Simulation summary

We ran r2SCAN on WO3/W(110) interface with a thin melt-quenched WO3 layer on bcc W (42 atoms/nm² layer, averaged over 2 samples, 114 Å² surface cell) (remark: a learned potential made the layer) and found that its avg. W-O bond length, deposit–substrate is 2.10 Å and its ⟨d(W–W)⟩ for adsorbate–substrate bonds is 3.00 Å. When O adatom on bcc W(100), one per surface cell (161 Å² surface supercell) is calculated with r2SCAN (remark: the bare face reconstructs in this cell), the avg. W-O bond length, deposit–substrate is 1.93 Å.